Computed values

Cu4Pd (C2/m, no. 12), Au(Pd) center, 1/6 substitution
functional: MACE-MPA-0 (machine-learned potential)
ΔE_sub: 0.3 eV

VNaCs2F6 (R-3m, no. 166), Pb(V) center (site 1 of 2), 1/4 substitution
functional: r²SCAN
total spin magnetic moment of the cell: 5 μB
max. atomic spin moment ms: 1.599 μB

GdPdSn (P-62m)
functional: HSE06
computed band gap: 0.0 eV

SnAg2BeSe4 (I-42m, no. 121), B(Be) center, 1/4 substitution
functional: HSE06
computed energy gap between occupied and unoccupied states: 0.000 eV

rock-salt MgSe (Fm-3m)
functional: HSE06
computed maximum bandgap in the neighbourhood of the Fermi energy: 2.655 eV
computed energy gap between occupied and unoccupied states: 2.655 eV
expt.: MgSe (zinc blende, F-43m): band gap 4.05 eV (300 K)

Cu2HgSiS4 (I-42m)
functional: r²SCAN
elastic stiffness c33: 101.7 GPa
elastic stiffness c44: 39.67 GPa
Poisson's ratio from the Hill-averaged bulk and shear moduli: 0.332
vL (polycrystal): 4.829 km/s
S-wave velocity of the polycrystalline material: 2.425 km/s
elastic Debye temperature θD: 302.3 K

Pd5V2 (C2/c, no. 15), (001) face, thickness t = 3.5 Å
functional: PBEsol
total magnetic moment per atom: 0.6 μ_B/atom

Nb3Hf3GeSi2 (P-62m)
functional: SevenNet-l3i5 (machine-learned potential)
volume per atom: 18 Å^3/atom

BeCu2Br4 (I-42m), Se substituting for Br, 1 in 20
functional: PBEsol
ΔE_sub: 1.3 eV

SrMn2F6 (P-31m), (10-11) surface, 14.0 Å film
functional: HSE06
mean nearest-neighbour distance: 2.123 angstrom
slab thickness between the outermost nuclei: 12.94 angstrom
minimum interatomic distance: 2.001 angstrom

Zr3CoAl3Sn2 (P31m), neutral Al vacancy, 27-atom cell
functional: LDA
total spin magnetic moment of the cell: 0.000 μB
max. atomic spin moment ms: 0.000 μB

Cu4Ag3 (I4/mmm, no. 139)
functional: LDA
average DOS within approximately ±0.2 eV of the Fermi level: 0.291 states/eV per atom

RbMo3Se3 (P63/m), (0001) surface, 11.2 Å film
functional: LDA
remark: doubtful: it includes the strain energy of another functional's geometry
γ_surf: 1.0 J/m2

CrLiGe2O6 (C2/c, no. 15), (010) face, thickness t = 8.5 Å
functional: PBEsol+DMFT
computed band gap: 1.9 eV

BaIrRhCu (R3m), (11-20) surface, 4.3 Å film
functional: r²SCAN
total magnetic moment per atom: 0.4 μ_B/atom

HfIn2SiO7 (Cm, no. 8)
functional: HSE06
computed maximum bandgap in the neighbourhood of the Fermi energy: 4.458 eV
computed energy gap between occupied and unoccupied states: 4.458 eV